Simulation summary

| Formula | Symmetry | Case | Method | Remark | Result |
|---|---|---|---|---|---|
| anti-CdI2-type Ti2O | P-3m1 | - | MS2 | doubtful: it includes the strain energy of another functional's geometry | ΔHf -1.86 eV per atom |
| tetragonal ordered TiTa0.5Nb0.5Ru2 | P4/mmm, No. 123 | +1.6% biaxial strain in the (001) plane | GGA-PBE | - | average volume per atom 15.5 Å3/atom |